Simulation summary

hexagonal La2O3 (space group No. 164), Sr replacing La, total magnetic moment 1 μB for q = 0 and 0 μB for q = -1 by DD-r2SCAN (remark: the same atoms are lower as another defect) → configuration coordinate displacement ΔQ for the 0/-1 transition 3.60 amu^½ Å, largest single-atom relaxation between charge states 0 and -1 0.12 Å
Si-I, Pt–S defect pair (Pt_Si–S_Si), total magnetic moment 0 μB for q = +2 and 1 μB for q = +1 by HSE06 → configuration coordinate displacement ΔQ for the +2/+1 transition 1.47 amu^½ Å, largest single-atom relaxation between charge states +2 and +1 0.10 Å
baddeleyite-type HfO2, Ni interstitial, total magnetic moment 0 μB for q = +2 and 1 μB for q = +1 by HISS → configuration coordinate displacement ΔQ for the +2/+1 transition 2.15 amu^½ Å, largest single-atom relaxation between charge states +2 and +1 0.14 Å
wurtzite AlN (space group P63mc), Cl on N's site, net spin 0 μB at charge +2 and 1 μB at charge +1 by HSE06 → configuration coordinate displacement ΔQ for the +2/+1 transition 1.88 amu^½ Å, largest single-atom relaxation between charge states +2 and +1 0.24 Å
4H-SiC (space group P63mc), vanadium (V, which isn't a vacancy) on Si's site next to interstitial H, on the quasi-cubic site of Si, net spin 0 μB at charge +2 and 1 μB at charge +1 by DD-r2SCAN → configuration coordinate displacement ΔQ for the +2/+1 transition 1.38 amu^½ Å, largest single-atom relaxation between charge states +2 and +1 0.28 Å
α-Al2O3, vanadium replacing Al, total magnetic moment 2 μB for q = 0 and 3 μB for q = -1 by HSE06 → configuration coordinate displacement ΔQ for the 0/-1 transition 0.97 amu^½ Å, largest single-atom relaxation between charge states 0 and -1 0.08 Å
α-quartz SiO2 (space group No. 154), C–K defect pair (C_O–K_i), total magnetic moment 1 μB for q = 0 and 0 μB for q = -1 by HISS → configuration coordinate displacement ΔQ for the 0/-1 transition 1.62 amu^½ Å, largest single-atom relaxation between charge states 0 and -1 0.09 Å
ordered Hf0.5Zr0.5O2 (space group No. 7), Fe replacing Hf, total magnetic moment 5 μB for q = +1 and 6 μB for q = 0 by HSE06 (remark: the same atoms are lower as another defect; the spin is unsure) → configuration coordinate displacement ΔQ for the +1/0 transition 2.84 amu^½ Å, largest single-atom relaxation between charge states +1 and 0 0.23 Å
c-In2O3, Au replacing In, In site with 6 O ligands, mean bond length 2.19 Å, net spin moment 1 μB when the charge is +1 and 0 μB when it is 0, metastable geometry at charge +1 by HISS (remark: one charge is never the lowest (negative U)) → configuration coordinate displacement ΔQ for the +1/0 transition 3.01 amu^½ Å, largest single-atom relaxation between charge states +1 and 0 0.29 Å